{"compound": "GdAu2", "space_group": "I4/mmm", "method": "DFT-r2SCAN", "E_form [eV/atom]": -0.85}
{"compound": "nantokite (CuCl)", "method": "r2SCAN+rVV10", "E_form [eV/atom]": -0.58, "expt.": "formation enthalpy -137.2 kJ/mol"}
{"compound": "aurihydrargyrumite (Au6Hg5)", "method": "DFT-r2SCAN", "E_form [eV/atom]": -0.01}
{"compound": "YMoB4", "space_group": "Pbam, orthorhombic", "method": "r2SCAN+rVV10", "E_form [eV/atom]": -0.69}
{"compound": "Ag2HgGeTe2Se2", "space_group": "C2, monoclinic", "method": "r2SCAN+rVV10", "E_form [eV/atom]": -0.15}
{"compound": "V16SbSe15", "space_group": "Cm, monoclinic", "method": "DFT-r2SCAN", "E_form [eV/atom]": -0.98}
{"compound": "Ag8PbCd15Ga8S32", "space_group": "P1, triclinic", "method": "r2SCANh", "E_form [eV/atom]": -0.74}
{"compound": "Ta9O21(PO4)", "space_group": "I-4, tetragonal", "method": "r2SCAN+rVV10", "E_form [eV/atom]": -3.07}